DFT results

At the ωB97X-D3(BJ) level, gaseous W(O)H (name: hydridooxotungsten) shows a W-O internuclear distance of 1.681 Å, a W-H internuclear distance of 1.762 Å and a H-W-O bond angle of 122 deg.